Computed values

formula & space group & system & functional & remark & result \\
\hline
ZrAl3 & I4/mmm & cleavage on the (100) plane, D023 structure, cut between atomic planes 2.00 Å apart, with Zr and Al outermost on both sides & r2SCAN meta-GGA & not checked against measurements & Griffith work of fracture after relaxation in a 1×1 in-plane cell (both fracture surfaces together) 3.57 J m-2; rigid W_sep (both faces together, unrelaxed) 3.63 J m-2; σ_max of the rigid traction–separation curve 25.7 GPa; critical opening δc at peak cohesive stress 0.67 angstrom; unrelaxed work of separation per bond broken 0.49 eV \\
AlN (aluminum nitride) & F-43m & brittle cleavage parallel to the (100) crystallographic plane, complementary N- and Al-terminated surfaces, initial interplanar distance 1.09 Å at the cleavage plane & HSE06 on r²SCAN geometries & not checked against measurements; may be of another magnetic state; may depend on the slab's thickness & Griffith work of fracture after relaxation in a 1×1 in-plane cell (both fracture surfaces together) 11.34 J m-2 \\
NbAl3 (niobium trialuminide) & I4/mmm & brittle cleavage parallel to the (101) crystallographic plane, D0₂₂, cleaved between planes 0.87 Å apart, Al-terminated on both sides & r2SCAN meta-GGA & not checked against measurements; r2SCAN probably overstates the clean faces' magnetism & Griffith work of fracture after relaxation in a 1×1 in-plane cell (both fracture surfaces together) 4.60 J m-2; rigid W_sep (both faces together, unrelaxed) 4.70 J m-2; σ_max of the rigid traction–separation curve 28.7 GPa; critical opening δc at peak cohesive stress 0.67 angstrom; unrelaxed work of separation per bond broken 0.53 eV \\
CuAl2 (copper dialuminide) & I4/mcm & brittle cleavage parallel to the (101) crystallographic plane, C16-type structure, split across a 1.20 Å interlayer gap, exposing aluminum on each face & r²SCAN+rVV10 on r²SCAN geometries & not checked against measurements & Griffith work of fracture after relaxation in a 1×1 in-plane cell (both fracture surfaces together) 2.83 J m-2; rigid W_sep (both faces together, unrelaxed) 2.95 J m-2; maximum traction under rigid separation (estimated at the r2SCAN peak-traction opening) 17.6 GPa \\